[WC] RuO2 [C2/m, No. 12], +1% biaxial strain parallel to (001): calculated band gap = 0.00 eV; vs lab value: unstrained RuO2 (rutile, P42/mnm): band gap = 0 eV (metallic, no gap)
[r2SCAN0] Ag2ZrSSe2 [Cmc2_1, No. 36]: calculated band gap = 2.45 eV
[HSE] GeO2 [P2_1, No. 4]: calculated band gap = 5.41 eV; vs lab value: GeO2 (rutile, P42/mnm): band gap = 4.6 eV
[WC] Ge3Bi6SbAs2 [C2/m, No. 12], same cell size and shape as Sn3Bi6SbAs2: calculated band gap = 0.00 eV